Simulation summary

[r²SCAN] YBaSi4N7 (space group P63mc), at T = 600 K: lattice thermal conductivity (a) = 4.9 W/(m K), lattice thermal conductivity (b) = 4.9 W/(m K), lattice thermal conductivity (c) = 5.5 W/(m K)
[r2SCAN+U] SrMn(PO4)2 (space group P-3), at 600 K: lattice thermal conductivity (a) = 2.0 W/(m K), lattice thermal conductivity (b) = 2.0 W/(m K), lattice thermal conductivity (c) = 1.2 W/(m K)
[r2SCAN+rVV10] CaSrSb (space group I4/mmm), at T = 300 K: lattice thermal conductivity = 4.3 W/(m K), isotopically pure lattice thermal conductivity = 4.4 W/(m K), lattice thermal conductivity in 100 nm grains = 3.2 W/(m K), lattice thermal diffusivity = 3.7 mm²/s, isochoric heat capacity = 1.18 MJ/(m³ K), heat capacity weighted anharmonic linewidth percent of frequency = 1.3
[r²SCAN] MgIn2F8 (space group C2/m), at 300 K: lattice thermal conductivity (a) = 6.7 W/(m K), lattice thermal conductivity (b) = 4.0 W/(m K), lattice thermal conductivity (c) = 3.8 W/(m K)
[r²SCAN] CaSr2Ba3O6 (space group C2/m), at T = 300 K: lattice thermal conductivity (a) = 2.3 W/(m K), lattice thermal conductivity (b) = 2.0 W/(m K), lattice thermal conductivity (c) = 2.4 W/(m K)
[r2SCAN+U] MnZrB2O6 (space group R-3), at T = 600 K: lattice thermal conductivity = 3.4 W/(m K), isotopically pure lattice thermal conductivity = 3.5 W/(m K), lattice thermal conductivity in 100 nm grains = 2.9 W/(m K), lattice thermal diffusivity = 1.0 mm²/s, isochoric heat capacity = 3.39 MJ/(m³ K), heat capacity weighted anharmonic linewidth percent of frequency = 3.5
[r²SCAN] ZnCu2SiTe2Se2 (space group C2), at T = 300 K: lattice thermal conductivity (a) = 5.6 W/(m K), lattice thermal conductivity (b) = 6.0 W/(m K), lattice thermal conductivity (c) = 6.0 W/(m K)
[r2SCAN+rVV10] CdDyCsSe3 (space group Cmcm), at T = 600 K: lattice thermal conductivity = 0.67 W/(m K), isotopically pure lattice thermal conductivity = 0.67 W/(m K), lattice thermal conductivity in 100 nm grains = 0.59 W/(m K), lattice thermal diffusivity = 0.50 mm²/s, isochoric heat capacity = 1.33 MJ/(m³ K), heat capacity weighted anharmonic linewidth percent of frequency = 4.5
[r²SCAN] Pt2Sr3O6 (space group C2/c), at T = 300 K: lattice thermal conductivity = 4.7 W/(m K), isotopically pure lattice thermal conductivity = 4.7 W/(m K), lattice thermal conductivity in 100 nm grains = 3.5 W/(m K), lattice thermal diffusivity = 2.0 mm²/s, isochoric heat capacity = 2.35 MJ/(m³ K), heat capacity weighted anharmonic linewidth percent of frequency = 1.5
[r2SCAN+rVV10] matlockite-type BaBrF (space group P4/nmm), at 300 K: lattice thermal conductivity (a) = 3.3 W/(m K), lattice thermal conductivity (b) = 3.3 W/(m K), lattice thermal conductivity (c) = 2.3 W/(m K)
[r2SCAN+rVV10] VSe3 (space group P21/m), at 300 K: lattice thermal conductivity = 3.4 W/(m K), isotopically pure lattice thermal conductivity = 3.5 W/(m K), lattice thermal conductivity in 100 nm grains = 2.4 W/(m K), lattice thermal diffusivity = 1.9 mm²/s, isochoric heat capacity = 1.78 MJ/(m³ K), heat capacity weighted anharmonic linewidth percent of frequency = 2.0
[r²SCAN] Sn2La2O7 (space group Fd-3m), at T = 300 K: lattice thermal conductivity = 7.4 W/(m K), isotopically pure lattice thermal conductivity = 7.4 W/(m K), lattice thermal conductivity in 100 nm grains = 3.8 W/(m K), lattice thermal diffusivity = 3.1 mm²/s, isochoric heat capacity = 2.36 MJ/(m³ K), heat capacity weighted anharmonic linewidth percent of frequency = 2.1